Computed values

[SG4] La3Pd2CuIn3 in P-62m, (10-10)-oriented surface, 13.2 Å slab (remark: doubtful: it includes the strain energy of another functional's geometry): surface energy = 1.24 J/m²